Calculated properties

When interstitial N in IrO2 [P42/mnm] (most stable site, N takes a site of O and pushes that atom out, N next to 1 O, host O displaced off the lattice sites) is calculated with r²SCAN, the closest N-O contact is 1.31 angstrom and the off-centre distance of nitrogen from the closest ideal oxygen site (vacated) is 0.12 angstrom.